Q: What does r2SCAN give for gold on the boron sublattice at the As-core 30° Shockley partial dislocation in BAs in F-43m (Burgers vector 1/6⟨112⟩, line along ⟨110⟩, glide plane (111), core structure: glide set, with its core atoms paired along the line, one defect per 13.5 Å of line)?
A: The d_NN(Au) at the dislocation core, q = 0 is 2.35 angstrom, the Loewdin partial charge of the gold atom at the dislocation core, for overall defect charge 0 is 0.72 e, the distance r from the core center, most stable site, charge state 0 is 1.8 angstrom and the excess Voronoi cell volume in the defect-free core at its preferred segregation site (charge state 0) is 6.4 %.